r²SCAN run on a Si dangling bond (backed by three C) with P in place of the Si near the interface of SiO2 on the polar faces of 4H-SiC, 0.8 Å into the 4H-SiC from interface 1, the Si face, (0001), of 4H-SiC against SiO2 (remark: one site in one model; the same calculation in HSE06 missed its lab check) finished: transition level above valence band of 4H-SiC (+1/0) = 0.51 eV